hexagonal Cu3P(10-10) surface by r2SCAN+rVV10 -> surface energy 1.15 J/m2
Mn2B5(11-1) surface (#12), no spin by PBEsol -> surface energy 2.94 J/m2
Hf2Nb2Mn6GaAl (R3m), (01-12) surface by r²SCAN -> surface energy 2.08 J/m2
Zr4Sb3 (I-43d), (611) surface by r²SCAN -> surface energy 1.18 J/m2
CoPd5Si3(010) surface (#38) by r²SCAN -> surface energy 1.47 J/m2
Mg2TiNbO5N(121) surface (#1) by r²SCAN -> surface energy 1.19 J/m2
FeRh3Al4(111) surface (#229) by r²SCAN -> surface energy 2.38 J/m2
AgThNTe(001) surface (#129) by r²SCAN (remark: may be polar) -> surface energy 0.71 J/m2
Cr6PdGa4(001) surface (#139) by r²SCAN -> surface energy 1.21 J/m2
TiNb2O6(12-31) surface (#150) by r²SCAN -> surface energy 1.15 J/m2
Ca3Pm3Tl2ON(01-12) surface (#160) by r2SCAN+rVV10 -> surface energy 1.09 J/m2
BaPd6TiSe2S6(02-21) surface (#148) by r²SCAN -> surface energy 0.68 J/m2